Calculated properties

formula, space group, system, functional, eQV_zz/h at the ⁷⁵As nucleus [MHz], spin density integrated over the atom's Voronoi cell [electrons]
zinc-blende GaAs, F-43m, "Cr on Ga's site, charge -1, spin 2, about Cs symmetry, nucleus: As with 3 Ga at 2.41 to 2.44 Å and 1 Cr at 2.48 Å, 2.48 Å from the atom with the most spin", DD-PBE0 on HSE06 geometries, -73.7, -0.050